According to GGA-PBEsol, W2MoPd in P4/nmm (remark: doubtful: the average over energy may be far from the value at the Fermi level itself, and can even change the other way) has a D(E) averaged from about 0.4 eV below to about 0.4 eV above E_F of 0.736 states/eV per atom.
At the HSE level, the (0 0 1) face of Ag₂Au₃Sn₂ in C2/m (12.7 Å thin film) shows a D(E) averaged from about 0.2 eV below to about 0.2 eV above E_F of 0.235 states/eV per atom.
At the HSE level, the (0 1 0) face of La₂O₆ScTi in P2₁/c (11.3 Å thin film) shows a surface formation energy of 1.12 J m-2.
At the r²SCAN level, Ba3IrO7 in P4/mbm (remark: doubtful) shows a D(E) averaged from about 0.4 eV below to about 0.4 eV above E_F of 0.521 states/eV per atom.
At the r²SCAN level, Si₈Ta₂TiZr in C2 shows a cell length a of 3.576 angstrom, a b of 14.13 angstrom and a c of 7.192 angstrom.
At the DFT-LDA level, a two-dimensional (2D) nanosheet of GeSe in R3̄m (1 monolayer) shows a conduction-band effective mass of 0.29 m₀.
According to GGA-PBEsol, a (101̄0)-oriented slab of Ca₂Cu₃ (approx. thickness 11 Å, Li instead of the outermost Ca) (remark: doubtful) has a D(E) averaged from about 0.2 eV below to about 0.2 eV above E_F of 0.618 states/eV per atom.
According to BEEF-vdW, a (101̄0)-oriented slab of Co₅Fe₆Ni (~10 Å thick ({211} of the parent cubic lattice), outermost Fe replaced by Mo) (remark: doubtful: the cells may differ in a second way, such as a distortion that only some of them made, so their differences needn't come from the stated change) has a D(E) averaged from about 0.2 eV below to about 0.2 eV above E_F of 0.929 states/eV per atom and a near-E_F spin polarization of -37.11 %.
According to SCAN+rVV10, a neutral Mg vacancy (site 3 of 3) in Mg3GaAlN4 in Cc (36-atom cell) has a largest atomic spin magnetic moment of 0.332 μB.
According to HSE, the (112̄0) face of AuMg₄Pd₂Rh in R3̄m (6.7 Å thin film) has a vacuum work function of 4.08 eV.
At the GGA-PBEsol level, AlCu₅Ni₆ in Immm shows a frequency of the lowest Γ-point optical mode (negative values denote imaginary frequencies) of 125.4 cm-1.
At the HSE level, an In_Sn center in Ba₂CaSe₄Sn in P2/m (1/4 substitution) (remark: doubtful: a hybrid seldom loses a moment, so this one has probably kept a false state from its start) shows a theoretical largest gap near E_F of 1.099 eV, a theoretical ε(lowest unoccupied) − ε(highest occupied) of 0.000 eV, a total spin magnetic moment of the cell of 0.000 μB and a largest atomic spin magnetic moment of 0.000 μB.
At the r²SCAN level, a V_Se× center in Cs₂S₂Se in Cmc2₁ (40 atoms per supercell) shows an avg. 1NN radial relaxation around the defect (+ outward, − inward) of -0.607 angstrom and a largest displacement of a host atom of 0.706 angstrom.
According to r²SCAN, a Ge_As center (next to 1 Al and 3 Ga) in AlAs₃Ga₅N₃ in P31m (1/9 substitution) has a D(E) averaged from about 0.4 eV below to about 0.4 eV above E_F of 0.120 states/eV per atom.
At the r²SCAN level, FeSb₃Se₄Y₈ in R3̄m shows an enthalpy of formation of -1.43 eV per atom.
According to GAM, the (1 1 0) face of Pb₅SSe₂Te₂ in I4mm (8.8 Å thin film) has a valence band maximum below the vacuum level of 4.46 eV.
According to GGA-PBEsol, Ge₂Nb₅Sn in Fmmm has a D(E) averaged from about 0.4 eV below to about 0.4 eV above E_F of 0.458 states/eV per atom.
According to AM05, HK₃O₈Se₂ in C2/m has a conduction-band effective mass of 0.60 m₀.
According to r2SCAN-L, a Pt_Cu center in Ca₃Cu₂ in P4/mbm (1/12 substitution) (remark: doubtful: it includes the strain energy of another functional's geometry) has a substitution energy of -2.11 eV.
At the AM05 level, an Ag_Cu center in tetragonal Cr₂CuO₄ in I4₁/amd (1/4 substitution) (remark: doubtful: it includes the strain energy of another functional's geometry) shows a substitution energy of 1.00 eV.
At the HISS level, the (1 0 0) face of AlZn in P4/nmm (4.2 Å thin film) shows a D(E) averaged from about 0.2 eV below to about 0.2 eV above E_F of 0.384 states/eV per atom.
At the HSE level, a Bi_Pb center (site 1 of 2) in NbO₆Pb₂Zr in R3m (1/8 substitution) (remark: doubtful: a missing or small moment may come from starting with too little spin, or none) shows a D(E) averaged from about 0.4 eV below to about 0.4 eV above E_F of 0.128 states/eV per atom.
At the HSE level, the (1 0 1) face of Ba₅MgSr₄ in P4/mmm (17.2 Å thin film) (remark: doubtful: it includes the strain energy of another functional's geometry) shows a surface formation energy of 0.41 J m-2.
According to r²SCAN, Ta2Ti5WMo4 in I4/mmm has an enthalpy of formation of -0.05 eV per atom.